First-principles data

formula; space group; theory; shear modulus [GPa]; modulus of elasticity [GPa]
ScHfBe4C4; P-3m1; r2SCAN+rVV10; 177; 412
Ti3W2B10; R-3m; DFT (PBE); 244.8; 568